{"formula": "Dy2O2I", "sg": "#164", "xc": "r2SCAN+rVV10", "remark": "4f moments left out; the magnetic order is undecided", "magnetic moment per atom [Bohr magnetons per atom]": 0.12}